Calculations on tetragonal AuPd4 in I4/mmm with optB88-vdW yield a mean atomic volume of 15.9 Å³ per atom.

With SevenNet-l3i5 (machine-learned potential), we obtain for CNGS (Ca3Ga3NbO14Si2) a mean atomic volume of 12.8 Å³ per atom.